Computed values

barium thioaluminate (BaAl<sub>2</sub>S<sub>4</sub>) (I422, No. 97), (1 0 0)-oriented surface, d<sub>slab</sub> = 3.8 Å by DFT-r2SCAN → surface energy 0.29 J/m2
MgYZn<sub>4</sub> (P6/mmm, No. 191), Al on the Mg site (Al<sub>Mg</sub>), 1 out of 6 by r2SCAN-L (remark: doubtful: it includes the strain energy of another functional's geometry) → substitution energy 0.16 eV
Ba2SrS3, (100) film, about 11 Å thick ({110} on the underlying cubic axes), with Ra for the outermost Ba by HISS → electron affinity 1.42 eV
Hf3Zr2C2N3 (I4mm) by DFT-PBEsol (remark: without LO-TO splitting) → top optical phonon 593 cm-1
Ba<sub>4</sub>Mg<sub>3</sub> (I4/mmm, No. 139) by DFT (LDA) → density of states within about 0.2 eV of the Fermi level 0.766 states/eV per atom
AgTeCl3F3 (Fmm2) by DFT-PBEsol → density of states within about 0.4 eV of the Fermi level 0.160 states/eV per atom
ScInCrWO<sub>8</sub> (P3m1, No. 156) by SCAN (remark: doubtful: it includes the strain energy of another functional's geometry) → energy of mixing from ScInW2O8 and ScInCr2O8 in the P-3m1 structure 6.101 meV/atom
HfTa<sub>2</sub>Te<sub>6</sub> (C2/m, No. 12) by rVV10 → bulk modulus 34 GPa
GaAl6N3P4 (R3m), neutral Al vacancy (site 5 of 6), 42-atom cell, from the pure elements by DFT (LDA) (remark: doubtful: it includes the strain energy of another functional's geometry) → defect formation energy 2.99 eV
TaNi<sub>4</sub>Cu (F-43m, No. 216), Pd on the Ni site (Pd<sub>Ni</sub>), 1 out of 16 by AM05 (remark: doubtful: it includes the strain energy of another functional's geometry) → substitution energy 0.51 eV
Sn<sub>2</sub>PtSe<sub>6</sub> (P-31m, No. 162), 2D sheet, 1-layer slab by optB88-vdW → electron affinity 4.82 eV
1T-platinum diselenide (P-3m1, No. 164) by r2SCAN+D3(BJ) (remark: doubtful) → density of states within about 0.4 eV of the Fermi level 0.228 states/eV per atom
Ti2GaGe3 (Pm) by DFT (LDA) → density of states within about 0.4 eV of the Fermi level 0.353 states/eV per atom
Fe<sub>3</sub>N<sub>2</sub> (Pnma, No. 62) by MGGAC → net moment 1.73 μB/atom
Ti<sub>4</sub>CrGa<sub>3</sub>(1 0 0) slab (I4/mmm, No. 139), d<sub>slab</sub> = 10.7 Å by DFT-HSE06 → work function 4.62 eV
Sc<sub>2</sub>O<sub>2</sub>ClBr (Pmm2, No. 25), 2D sheet, 3 monolayers by rVV10 (remark: doubtful) → ionization energy 7.49 eV
Sc<sub>3</sub>Pd<sub>2</sub>Al<sub>3</sub>Si(10-10) slab (P-62m, No. 189), d<sub>slab</sub> = 6.1 Å by DFT-HSE06 (remark: doubtful: it includes the strain energy of another functional's geometry) → surface energy 1.62 J/m2
polonium tetraiodide (PoI<sub>4</sub>) (C2/c, No. 15), Sb on the Po site (Sb<sub>Po</sub>), 1 out of 8 by HSE06+D3(BJ) → theoretical widest gap near the Fermi level 1.868 eV, theoretical gap between filled and empty levels 0.000 eV
L12 Fe3Ga (Pm-3m), Ru substituting for Ga, 1 in 8 by DFT-r2SCAN → lattice constant a 3.654 Å, mean distance from the doped site to its 12 nearest neighbours 2.610 Å, change in volume per atom 1.124 %
LaRhBN(0 0 1) slab (P4/nmm, No. 129), d<sub>slab</sub> = 14.9 Å by DFT-r2SCAN → density of states within about 0.2 eV of the Fermi level 0.225 states/eV per atom
Zr<sub>2</sub>WTiTe<sub>8</sub> (C2/m, No. 12), 2D sheet, 1-layer slab by r2SCAN+rVV10 (remark: doubtful: it includes the strain energy of another functional's geometry) → energy of formation -0.56 eV/atom
Hf2ZrCN2 (Immm), (010) surface, 11.4 Å film by PET-OMat-S (machine-learned potential) → surface energy 1.28 J/m2
Ba4Sn2Bi5 (P-1) by DFT-PBEsol → lattice constant a 5.049 Å, lattice constant b 8.160 Å, lattice constant c 9.789 Å
Si<sub>4</sub>CGe<sub>3</sub> (P-4m2, No. 115), neutral Si monovacancy (V<sub>Si</sub>) (next to 4 Ge), 64-atom supercell by optPBE-vdW → density of states within about 0.4 eV of the Fermi level 0.107 states/eV per atom
Cs2PdH6 (Fm-3m) by PET-MAD-S 1.6 (machine-learned potential) → longitudinal speed of sound in a polycrystal 2.168 km/s, transverse speed of sound in a polycrystal 1.016 km/s, elastic Debye temperature 125.3 K
Y<sub>2</sub>RhSi<sub>2</sub>(1 0 0) slab (P4/mbm, No. 127), d<sub>slab</sub> = 13.0 Å by N12 → work function 3.10 eV
CdIn<sub>2</sub>S<sub>2</sub>Se<sub>2</sub> (C2, No. 5), neutral Cd monovacancy (V<sub>Cd</sub>), 35-atom supercell by DFT-PBEsol → net spin moment of the cell 1.993 μB, largest spin moment on one atom 0.336 μB
MgIrCoAl (F-43m), (110) surface, 8.4 Å film by DFT-PBEsol → work function 4.35 eV
Ra<sub>2</sub>CaBi<sub>2</sub> (Cc, No. 9), Cs on the Ra site (Cs<sub>Ra</sub>) (5-fold site), 1 out of 12 by DFT-r2SCAN → substitution energy 1.75 eV
MnFePtNi3 (P4mm), (110) surface, 7.4 Å film by HSEsol → theoretical band gap 0.00 eV
CoPt<sub>2</sub>Ni<sub>4</sub>(1 0 0) slab (C2/m, No. 12), d<sub>slab</sub> = 8.4 Å by DFT-HSE06 (remark: doubtful: it includes the strain energy of another functional's geometry) → surface energy 1.75 J/m2
hexagonal indium nitride, Nb on the In site (Nb<sub>In</sub>), 1 out of 18 by MS0 (remark: doubtful: it includes the strain energy of another functional's geometry) → substitution energy -1.71 eV